Calculated properties

formula, system, functional, remark, C_Q(¹⁷O) [MHz], electric field gradient asymmetry parameter
amorphous-phase InGaZnO4, "O atom (bonded to 3 Ga; 3.76 Å from the defect) at an O vacancy holding one H (charge -1; as H on metal; the missing O was bonded to 3 In and 1 Ga; nearest metals Ga at 2.0 Å, Ga at 2.2 Å, In at 2.3 Å, In at 2.3 Å and In at 2.9 Å)", DFT-r2SCAN, "such values missed their lab check; a learned potential made the glass; metals trap two of the electrons, and in HSE06 such forms are almost never as stable as charge +1; includes a lasting rearrangement of the glass", 5.85, 0.40